Simulation summary

When an O atom (bonded to 2 In and 2 Zn; 3.21 Å from the defect) at interstitial H (charge -1; as a hydroxyl; nearest metals Zn at 2.4 Å, Zn at 2.6 Å, In at 2.8 Å, In at 2.8 Å and In at 2.9 Å) in amorphous-phase InGaZnO4 is calculated with r2SCAN (remark: not checked against measurements; a learned potential made the glass; it may ionize in a larger cell; metals trap two of the electrons, and in HSE06 such forms are almost never as stable as charge +1; without the cell's charged background, about 0.2 eV higher per unit of positive charge; with the core hole its sign may differ), the O 1s XPS binding energy shift (initial-state approximation) referenced to the mean of all O sites in the defect-free film is -0.37 eV and the O 1s binding energy shift without final-state effects, relative to the same atom in the absence of the defect is 0.09 eV.